First-principles data

orthorhombic ThS₂(001) grown on hexagonal CdSe(10-10); r2SCAN+rVV10 with HSE06 band edges; valence offset (film less substrate): 0.500 eV; conduction offset (film less substrate): 0.690 eV